{"formula": "Ba3CrSb2O9", "sg": "P-3m1", "xc": "r2SCAN+U", "plasma energy [eV]": 1.92, "RMS Fermi velocity [×10⁵ m/s]": 5.12, "product of resistivity and mean free path [×10⁻¹⁶ Ω m²]": 70.6, "lowest Drude plasma frequency [eV]": 1.84, "max. plasma freq. [eV]": 1.97, "ρ × λ (best axis) [×10⁻¹⁶ Ω m²]": 65.0}
{"formula": "Cs2SeBr4Cl2", "sg": "I4/mmm", "xc": "r2SCAN+rVV10", "ΔEf [eV/atom]": -1.22}
{"formula": "TiTa3Mo2", "sg": "P4/mmm", "xc": "r2SCAN", "optical absorption per unit volume of a small spherical particle in water between 400 and 700 nm [μm²/μm³]": 13, "optical absorption per unit volume of a small spherical particle in water between 700 and 1350 nm [μm²/μm³]": 4.7}
{"formula": "Fe10OF19", "sg": "Amm2", "xc": "r2SCAN+U", "opposite-spin valence band edge below the VBM [eV]": 0.18, "spin splitting between the conduction band edges [eV]": 2.00}
{"formula": "LaMgPd", "sg": "Pmma", "xc": "r2SCAN", "spectral width of the hyperbolic regime [eV]": 0.00, "⟨ε2^inter⟩ (800–2500 nm)": 42}
{"formula": "MnScInS4", "sg": "Imma", "xc": "r2SCAN", "magnetization M [Bohr magnetons per atom]": 0.00}
{"formula": "Ca3Pd4Sb2", "sg": "C2/m", "xc": "r2SCAN", "average Bader charge of Ca [e]": 1.42, "average Bader charge of Pd [e]": -0.84, "average Bader charge of Sb [e]": -0.45}
{"formula": "C24H30S2Se4", "sg": "P-1", "xc": "r2SCAN+rVV10", "Bader volume averaged over C sites [Å³]": 9.3, "Bader volume averaged over H sites [Å³]": 6.7, "Bader volume averaged over Se sites [Å³]": 29.1, "Bader volume averaged over S sites [Å³]": 24.5}